First-principles data

PBEsol predicts that Cs6TeSO8F2 in F-43m (-1.5% biaxial strain in the (111) plane) has an average volume per atom of 24 Å^3/atom. PET-OMat-S (machine-learned potential) predicts that Cs2KGaF6 in Fm-3m has an average volume per atom of 19 Å^3/atom.